DFT results

We ran r2SCAN meta-GGA on Sc12Co6Bi in Im-3 and found that its absolute value of the nuclear quadrupole coupling constant of cobalt is 66.4 MHz, its highest NQR transition frequency for Co is 14.0 MHz and its bismuth electric field gradient (Vzz) is 0.00 ×10²¹ V/m². We ran r2SCAN meta-GGA on V2Pd8Cu in C2/m and found that its absolute value of the nuclear quadrupole coupling constant of copper is 2.85 MHz and its highest NQR transition frequency for Cu is 1.55 MHz. When CaCe2S2F4 in I4/mmm is calculated with r2SCAN meta-GGA, the absolute value of the nuclear quadrupole coupling constant of sulfur is 3.64 MHz, the highest NQR transition frequency for S is 1.82 MHz, the fluorine electric field gradient (Vzz) is -1.21 ×10²¹ V/m² and the EFG asymmetry parameter η at the F site is 0.44. When Cr2S3 in R-3c is calculated with r2SCAN meta-GGA, the absolute value of the nuclear quadrupole coupling constant of sulfur is 7.52 MHz and the highest NQR transition frequency for S is 3.76 MHz. When SrCoAs2O7 in P21/c is calculated with r²SCAN+U, the absolute value of the nuclear quadrupole coupling constant of cobalt is 85.7 MHz and the highest NQR transition frequency for Co is 16.9 MHz. When BaCrCoP2 in I-4m2 is calculated with r2SCAN meta-GGA, the absolute value of the nuclear quadrupole coupling constant of chromium is 10.6 MHz, the highest NQR transition frequency for Cr is 5.28 MHz, the cobalt electric field gradient (Vzz) is 0.19 ×10²¹ V/m², the EFG asymmetry parameter η at the Co site is 0.00, the absolute value of the nuclear quadrupole coupling constant of cobalt is 1.90 MHz and the highest NQR transition frequency for Co is 0.408 MHz. When La2MgIr4As3 in P-4m2 is calculated with r2SCAN meta-GGA, the absolute value of the nuclear quadrupole coupling constant of magnesium is 3.37 MHz and the highest NQR transition frequency for Mg is 1.01 MHz. We ran r2SCAN meta-GGA on Ti6TaNb2 in Ibam and found that its absolute value of the nuclear quadrupole coupling constant of niobium is 41.8 MHz and its highest NQR transition frequency for Nb is 6.77 MHz. We ran r2SCAN meta-GGA on NaAlMo2O8 in P-3m1 and found that its absolute value of the nuclear quadrupole coupling constant of aluminum is 0.666 MHz, its highest NQR transition frequency for Al is 0.200 MHz, its molybdenum electric field gradient (Vzz) is 3.46 ×10²¹ V/m², its EFG asymmetry parameter η at the Mo site is 0.00, its absolute value of the nuclear quadrupole coupling constant of molybdenum is 1.84 MHz and its highest NQR transition frequency for Mo is 0.553 MHz. When KIrAsO6 in P312 is calculated with r2SCAN meta-GGA, the absolute value of the nuclear quadrupole coupling constant of arsenic is 18.0 MHz, the highest NQR transition frequency for As is 9.02 MHz, the oxygen electric field gradient (Vzz) is 8.16 ×10²¹ V/m², the EFG asymmetry parameter η at the O site is 0.76, the absolute value of the nuclear quadrupole coupling constant of oxygen is 5.05 MHz and the highest NQR transition frequency for O is 1.39 MHz. When SrMnCoAs2 in I-4m2 is calculated with r2SCAN meta-GGA, the absolute value of the nuclear quadrupole coupling constant of manganese is 18.7 MHz, the highest NQR transition frequency for Mn is 5.59 MHz, the cobalt electric field gradient (Vzz) is -1.20 ×10²¹ V/m², the EFG asymmetry parameter η at the Co site is 0.24, the absolute value of the nuclear quadrupole coupling constant of cobalt is 12.1 MHz and the highest NQR transition frequency for Co is 2.59 MHz. When BaRuSb2 in Cmcm is calculated with r²SCAN+rVV10, the absolute value of the nuclear quadrupole coupling constant of ruthenium is 10.8 MHz and the highest NQR transition frequency for Ru is 3.24 MHz. When CaAg6Ge2 in P4/mmm is calculated with r2SCAN meta-GGA, the absolute value of the nuclear quadrupole coupling constant of germanium is 26.0 MHz and the highest NQR transition frequency for Ge is 4.34 MHz. We ran r²SCAN+rVV10 on KGdTe4 in P4/nbm and found that its absolute value of the nuclear quadrupole coupling constant of gadolinium is 101 MHz, its highest NQR transition frequency for Gd is 50.6 MHz, its tellurium electric field gradient (Vzz) is 71.8 ×10²¹ V/m² and its EFG asymmetry parameter η at the Te site is 0.20. When Cu2In2TeS3 in C2 is calculated with r2SCAN meta-GGA, the absolute value of the nuclear quadrupole coupling constant of indium is 26.9 MHz, the highest NQR transition frequency for In is 4.14 MHz, the tellurium electric field gradient (Vzz) is -28.4 ×10²¹ V/m² and the EFG asymmetry parameter η at the Te site is 0.42. We ran r2SCAN meta-GGA on NASICON CuTi2(PO4)3 and found that its absolute value of the nuclear quadrupole coupling constant of titanium is 0.607 MHz, its highest NQR transition frequency for Ti is 0.130 MHz, its phosphorus electric field gradient (Vzz) is 0.68 ×10²¹ V/m² and its EFG asymmetry parameter η at the P site is 0.52. We ran r2SCAN meta-GGA on Mn2Fe5Al in I4/mmm and found that its absolute value of the nuclear quadrupole coupling constant of aluminum is 1.25 MHz and its highest NQR transition frequency for Al is 0.376 MHz. When Pd9Ge2Bi in P4/mmm is calculated with r2SCAN meta-GGA, the absolute value of the nuclear quadrupole coupling constant of bismuth is 130 MHz and the highest NQR transition frequency for Bi is 21.7 MHz. We ran r2SCAN meta-GGA on xenotime YPO4 and found that its absolute value of the nuclear quadrupole coupling constant of oxygen is 5.57 MHz and its highest NQR transition frequency for O is 1.66 MHz. We ran r²SCAN+rVV10 on Cs2Li2CaI6 in C2/m and found that its absolute value of the nuclear quadrupole coupling constant of lithium is 0.205 MHz, its highest NQR transition frequency for Li is 0.103 MHz, its calcium electric field gradient (Vzz) is -0.62 ×10²¹ V/m², its EFG asymmetry parameter η at the Ca site is 0.95, its absolute value of the nuclear quadrupole coupling constant of calcium is 0.609 MHz and its highest NQR transition frequency for Ca is 0.118 MHz. When V2NiPd8 in C2/m is calculated with r2SCAN meta-GGA, the absolute value of the nuclear quadrupole coupling constant of nickel is 15.8 MHz and the highest NQR transition frequency for Ni is 7.91 MHz. When LaRuZn4 in Cmmm is calculated with r2SCAN meta-GGA, the absolute value of the nuclear quadrupole coupling constant of ruthenium is 203 MHz and the highest NQR transition frequency for Ru is 58.6 MHz. We ran r2SCAN meta-GGA on Rb2KHoF6 in P21/c and found that its absolute value of the nuclear quadrupole coupling constant of potassium is 0.838 MHz and its highest NQR transition frequency for K is 0.447 MHz. When Li3CrO4Cl in P4/nmm is calculated with r2SCAN meta-GGA, the absolute value of the nuclear quadrupole coupling constant of chlorine is 2.73 MHz, the highest NQR transition frequency for Cl is 1.37 MHz, the oxygen electric field gradient (Vzz) is 3.83 ×10²¹ V/m², the EFG asymmetry parameter η at the O site is 0.37, the absolute value of the nuclear quadrupole coupling constant of oxygen is 2.37 MHz and the highest NQR transition frequency for O is 0.693 MHz.